Compound  Symmetry  System  Method  Calculated Eg [eV]
Pt2Mo2Se7Te  P3m1  cell parameters taken from Zr2Pt2Se7Te  r2SCAN  0.00